Calculated properties

crystal & system & theory & remark & result \\
\hline
CHCHCCCHCHCC* + O* → CCHCCCHCHCC* + OH* on Rh(100) & - & r2SCAN+rVV10//rev-vdW-DF2 & not checked against measurements & reaction energy (each species adsorbed separately) 0.05 eV \\
clean (110) surface of W & reaction F* + H* → HF (ligand's removal by adsorbed hydrogen; following HF → F* + H*), 1.13 nm² surface cell & RPBE//r2SCAN+rVV10 & not checked against measurements & reaction energy (to the separated products) 1.43 eV; reaction energy (to the adsorbed products, before desorption) 1.42 eV; desorption energy of the gaseous product 0.01 eV \\
fluorosilicate glass (SiOF) with 7 atomic percent fluorine (model composition Si$_{36}$F$_{8}$O$_{68}$) & reaction Si-O + H2S → Si-SH + H-O of one molecule with one Si-O bond, lowest-lying among such bonds considered & PBE0-D3(BJ) on r2SCAN+rVV10 geometries & the same calculation in r2SCAN+rVV10 missed its lab check on reaction energies; the glass is a bond-switching model & reaction energy (from the free gas and the empty glass, negative if favourable) 0.06 eV \\
Ni(CO)* dissociation to Ni* + CO* on the Al/Ni-terminated (110) surface of NiAl with a precoverage of 4.3 Al(CH$_{3}$) per nm² & surface cell area 0.94 nm² & RPBE//rev-vdW-DF2 & this method puts whole depositions too far uphill & reaction energy (each species adsorbed separately) 0.60 eV \\
reaction HfH(cyclo[CCHCHCHCH])Cp(NH)* → HfH(cyclo[CCHCHCHCH])(Cp)* + NH* on Hf/N-terminated HfN(100) & - & rev-vdW-DF2 & this method puts whole depositions too far uphill & reaction energy (each species adsorbed separately) 1.56 eV \\
trigonally bonded (sp²) a-BN & reaction B-N + HBr → B-Br + H-N of one molecule with one B-N bond, lowest-lying among such bonds considered & rev-vdW-DF2 on r2SCAN+rVV10 geometries & the same calculation in r2SCAN+rVV10 missed its lab check on reaction energies; the glass is a bond-switching model & reaction energy (from the free gas and the empty glass, negative if favourable) -2.00 eV \\
reaction Ti(CH3CH(CH3)O)2* → Ti(CH3CH(CH3)O)* + CH3CH(CH3)O* on Si/Ti-terminated C54-TiSi2(131) (axes a < b < c) & - & RPBE//rev-vdW-DF2 & this method puts whole depositions too far uphill & reaction energy (each species adsorbed separately) 0.82 eV \\
reaction Ru(dmbd)(CO)* → Ru(dmbd)* + CO* on Al/Ru-terminated RuAl(110) & dmbd: 2,3-dimethylbutadiene & r2SCAN+rVV10//rev-vdW-DF2 & this method puts whole depositions too far uphill; the slab's lower magnetic state isn't used & reaction energy (each species adsorbed separately) 0.01 eV \\
hydroxylated ($\bar{1}$11) surface of monoclinic HfO$_{2}$, bearing 2.3 terminal and 2.3 bridging OH groups per square nanometre & reaction O-Si(OEt)3* + H2O → O-Si(OH)(OEt)2* + EtOH (co-reactant's ligand exchange; following O-H* + Si(OEt)4 → O-Si(OEt)3* + EtOH; the grafted Si is bonded to two O of the surface), 1.31 nm² surface cell & r2SCAN+rVV10 & not checked against measurements; other bonds change too & reaction energy (from the separated reactants to the separated products) 0.31 eV; reaction energy (from the separated reactants to the adsorbed products, before desorption) -0.08 eV; desorption energy of the gaseous product 0.38 eV \\
amorphous TiO2 & reaction Ti-O + CH3OH → Ti-OCH3 + H-O of one molecule with one Ti-O bond, at one 1.95 Å bond picked as typical, with the attacked Ti bonded to 6 O, and the leaving O to 3 Ti at angles of 107° and 135° to the bond & rev-vdW-DF2 on r2SCAN+rVV10 geometries & the same calculation in r2SCAN+rVV10 missed its lab check on reaction energies; a learned potential made the glass; other bonds change too; the search is unsure in glasses with a metal; the attacked bond doesn't fully break & reaction energy (from the free gas and the empty glass, negative if favourable) 2.73 eV \\
the reaction SiBr4* → SiBr3* + Br* on Mo/Si-terminated tetragonal MoSi2(110) & - & r2SCAN+rVV10//rev-vdW-DF2 & not checked against measurements & reaction energy (each species adsorbed separately) -0.62 eV \\
La$_{2}$Si$_{2}$O$_{7}$ with an amorphous structure & reaction Si-O + NH3 → Si-NH2 + H-O of one molecule with one Si-O bond, local environment of one typical 1.71 Å bond: 4 O around the attacked Si, 2 Si and 1 La around the leaving O, whose remaining bonds make 88° and 127° with that bond & r2SCAN on r2SCAN+rVV10 geometries & the same calculation in r2SCAN+rVV10 missed its lab check on reaction energies; a learned potential made the glass; other bonds change too; the search is unsure in glasses with a metal; includes a lasting rearrangement of the glass & reaction energy (from the free gas and the empty glass, negative if favourable) 1.45 eV \\
dissociation of adsorbed CHNH to adsorbed CH and NH on Si-terminated HfSi(210) (lattice constants b < c < a) & - & rev-vdW-DF2 & not checked against measurements & reaction energy (each species adsorbed separately) -1.01 eV \\
SnO$_{2}$ with an amorphous structure & reaction Sn-O + H2O → Sn-OH + H-O of one molecule with one Sn-O bond, one bond chosen as representative, 2.22 Å long, coordination 7 O at the attacked Sn and 3 Sn at the leaving O, angles to the bond at that O 113° and 139° & rev-vdW-DF2 on r2SCAN+rVV10 geometries & the same calculation in r2SCAN+rVV10 missed its lab check on reaction energies; a learned potential made the glass; other bonds change too; the search is unsure in glasses with a metal; the attacked bond doesn't fully break & reaction energy (from the free gas and the empty glass, negative if favourable) 0.89 eV \\
the reaction TiI4* + SiCl3* → TiI3* + SiCl3I* on Si/Ti-terminated Ti5Si3(0001) & - & optB88-vdW//rev-vdW-DF2 & this method puts whole depositions too far uphill; the program warned about an electronic state & reaction energy (each species adsorbed separately) 0.27 eV \\
(2×1)-reconstructed Si$_{0.5}$Ge$_{0.5}$(100) surface with each dimer atom terminated by one hydrogen atom & etch step H(g) → H (on the site's neighbour Si), with the surface's Ge-Si parted (the first reaction of H• near the Si-Si back bond of (*GeH)(*Si)2SiH), near the site: one Si that starts bonded to Si at 2.35, Ge at 2.38, Ge at 2.40 and Ge at 2.41 Å, 1.22 nm² cell & HSE06-D3(BJ)//r2SCAN+rVV10 with a ωB97M-V cluster correction & not checked against measurements; one random arrangement of the alloy & reaction energy (from the separated reactants to the product) -1.15 eV \\
ZnSnO$_{3}$ with an amorphous structure & reaction Zn-O + H2O → Zn-OH + H-O of one molecule with one Zn-O bond, on average for 3 bonds taken as representative & PBE0-D3(BJ) on r2SCAN+rVV10 geometries & the same calculation in r2SCAN+rVV10 missed its lab check on reaction energies; a learned potential made the glass; the search is unsure in glasses with a metal; the search may have missed a lower form; at some sites the energy may include a settling of the glass & reaction energy (from the free gas and the empty glass, negative if favourable) 1.12 eV \\
the reaction HCOOH* → CHOH* + O* on Ir(211) precovered with 1.6 (Cp) per nm² & 1.82 nm² cell & rev-vdW-DF2 & not checked against measurements & reaction energy (each species adsorbed separately) -0.65 eV \\
a-Si$_{2}$N$_{2}$O slab carrying 1.7 NH$_{2}$, 3.4 OH and 3.4 NH per nm² of surface & etch step (*NH)(*O)SiF2 + HF(g) + NH3(g) → (*NH)SiF3 + *OH + NH3(g) (HF breaking the Si-O back bond, with NH3 as the proton's relay; once the site has reacted with 1 HF), Si site (starting bonds F 1.58, F 1.60, O 1.62, N 1.68 Å) whose 1.62 Å bond is broken, cell area 1.18 nm² & HSE06-D3(BJ)//r2SCAN+rVV10 & not checked against measurements; one patch of a glass that a learned potential made; one site of one small amorphous model; the surface is metastable, as it has a lower form & reaction energy (from the separated reactants to the separated products, at the best site found) -0.67 eV \\
bare Pt(111) & reaction Me* + H* → CH4 (ligand's removal by adsorbed hydrogen; following CH4 → Me* + H*), 1.07 nm² cell & r2SCAN+rVV10 & not checked against measurements; its electronic state is in doubt & reaction energy (to the separated products) 0.44 eV; reaction energy (to the adsorbed products, before desorption) 0.23 eV; desorption energy of the gaseous product 0.21 eV \\
HfSiO$_{4}$ with an amorphous structure & reaction Si-O + HCl → Si-Cl + H-O of one molecule with one Si-O bond, local environment of one typical 1.65 Å bond: 4 O around the attacked Si, 1 Si and 2 Hf around the leaving O, whose remaining bonds make 125° and 137° with that bond & rev-vdW-DF2 on r2SCAN+rVV10 geometries & the same calculation in r2SCAN+rVV10 missed its lab check on reaction energies; a learned potential made the glass; other bonds change too; the search is unsure in glasses with a metal & reaction energy (from the free gas and the empty glass, negative if favourable) 0.96 eV \\
otherwise bare Ge(001)-(2×1) & reaction SiH2CH3* → SiH(CH3)* + H* (decomposition of an adsorbed fragment; the group's H moves to a surface Ge atom that is two bonds from its site, and its Si atom bonds to a surface Ge atom that is two bonds from its site) at the two atoms of one dimer (Ge-SiH2CH3 and Ge-H), 2.56 nm² surface cell & HSE06-D3(BJ)//r2SCAN+rVV10 & not checked against measurements & reaction energy 0.21 eV; reaction energy (to the product, at the best site found) -0.17 eV \\
reaction MoHCp2Cl* + H* → MoCp2Cl* + H2* on Mo(110) & - & rev-vdW-DF2 & this method puts whole depositions too far uphill; an adsorbate's ring lies on the surface, and has nearly left its metal & reaction energy (each species adsorbed separately) 0.98 eV \\
hydroxylated α-cristobalite SiO$_{2}$(101) with 4.9 single silanols per nm² & reaction O-H* + Mn(iPr-amd)2 → O-Mn(iPr-amd)* + HiPr-amd (first ligand exchange; iPr-amd = N,N'-diisopropylacetamidinato), 1.63 nm² surface cell & ωB97M-V//r2SCAN+rVV10 & not checked against measurements; a second program differs on some of this step's energies & reaction energy (from the separated reactants to the separated products) -0.88 eV; reaction energy (from the separated reactants to the adsorbed products, before desorption) -1.82 eV; desorption energy of the gaseous product 0.94 eV \\
clean (111) surface of bixbyite Y$_{2}$O$_{3}$ & ligand transfer O* + BF3 → O-BF2* + F*, which hands F to a top Y atom (originally bonded to 5 O), 1.94 nm² surface cell & HSE06-D3(BJ)//r2SCAN+rVV10 & not checked against measurements; the ligand ends on another atom & reaction energy (from the separated reactants to the product) -2.83 eV \\
reaction NH* → H* + N* on Al/Cu-terminated θ-CuAl2(101) & - & r2SCAN+rVV10//rev-vdW-DF2 & not checked against measurements; the surface itself rearranges & reaction energy (each species adsorbed separately) -0.05 eV \\
the reaction Ru(dmpd)2* → Ru(CH3C(CH)CHC(CH2)CH3)(dmpd)* + H* on Ru(0001) & dmpd: 2,4-dimethylpentadienyl & r2SCAN+rVV10//rev-vdW-DF2 & this method puts whole depositions too far uphill & reaction energy (each species adsorbed separately) -3.22 eV \\
(0001)-oriented α-Al$_{2}$O$_{3}$ with a hydroxylated surface, 15.3 bridge-bonded OH per nm² & reaction O-AlMeCl* + O3 → O-AlCl(OOOMe)* (oxidant's insertion; following O-H* + AlMe2Cl → O-AlMeCl* + CH4; the grafted Al is bonded to one O and two OH of the surface), 1.37 nm² surface cell & ωB97M-V//r2SCAN+rVV10 & not checked against measurements & reaction energy (from the separated reactants to the product) -3.85 eV; reaction energy (from the separated reactants to the product, at the best site found) -3.96 eV \\
C$_{2}$H$_{2}$* dissociation to CHC* and H* on the Al/Rh-terminated RhAl(110) surface at a preadsorbed Al coverage of 15.8 nm⁻² & surface cell area 1.01 nm² & r2SCAN+rVV10//rev-vdW-DF2 & not checked against measurements; the surface itself rearranges; an adsorbed state may be short-lived & reaction energy (each species adsorbed separately) 1.25 eV \\
WCl(a) → W(a) + Cl(a) step on a tetragonal WSi$_{2}$(112) slab with Si termination and a pre-existing O adlayer of 14.5 atoms per nm² & surface cell area 1.24 nm² & RPBE//rev-vdW-DF2 & this method puts whole depositions too far uphill; the surface itself rearranges; the layer rearranges into a higher form than its reference, and a lower one may exist; an adsorbed state may be short-lived; the layer has a lower arrangement that the search missed; may include a further rebuilding of the surface & reaction energy (each species adsorbed separately) -0.84 eV \\
Ti(0001) with 3.4 Br/nm² on the terrace & etch step *TiBr2 + *Br → TiBr3(g) (the Ti is an adatom, and takes Br from the terrace), 1.19 nm² surface cell & r2SCAN+rVV10 & not checked against measurements; r2SCAN+rVV10's magnetism here may be an artefact & reaction energy (to the adsorbed products, before desorption) 0.11 eV \\
otherwise saturated H/Si(110) surface & reaction SnH3* + H* → SnH2* + H2(g) (elimination from an adsorbed fragment; the group's H leaves with the other site's H) at two bonded surface atoms (Si-SnH3 and Si-H), 1.25 nm² supercell & HSE06-D3(BJ)//r2SCAN+rVV10 with a ωB97M-V cluster correction & not checked against measurements; the path's product lies well above the lowest & reaction energy (to the separated products) 2.07 eV; reaction energy (to the adsorbed products, before desorption) 1.95 eV; desorption energy of the gaseous product 0.12 eV \\